{"compound": "Nb2Pd4InGa", "space_group": "Pmmm", "system": "+4.5% shear strain between [001] and [100]", "method": "GGA-PBEsol", "N(E) within ~0.2 eV of EF [states/eV per atom]": 0.641, "strain energy Es [meV per atom]": 9.429, "τ [GPa]": 4.224}
{"compound": "As2 Mg4 P1 Rb1", "space_group": "P4/mmm, No. 123", "method": "HSE", "remark": "without LO-TO splitting", "highest optical phonon frequency at Γ [1/cm]": 328}